Simulation summary

Compound	Symmetry	Functional	Remark	Formation energy from the elements [eV atom⁻¹]
monoclinic PbWS₂Se₂	C2/m	DFT (LDA)	doubtful: it includes the strain energy of another functional's geometry	-0.33